- ordered Mg0.25Cd0.75Se0.25Te0.75 in R3m, Cd(i)^0, vs. pure elements, 32 atoms/cell: vdW-DF3-opt2 (remark: doubtful: it includes the strain energy of another functional's geometry) ΔE_f 1.8 eV
- LaYAsSb in R3m, Sb(As)^0, vs. pure elements, 28 atoms/cell: r2SCAN ΔE_f 0.8 eV
- Ga7P4As3 in Cm, neutral Ga vacancy (site 6 of 7), 42-atom cell, from the pure elements: r2SCAN+D3(BJ) (remark: doubtful: it includes the strain energy of another functional's geometry) ΔE_f 4.6 eV
- barium hafnium oxide Ba6HfO8 in Fm-3m, Vac(Ba)^0, vs. pure elements, 30 atoms/cell: rMS-RPBEl (remark: doubtful: it includes the strain energy of another functional's geometry) ΔE_f 6.2 eV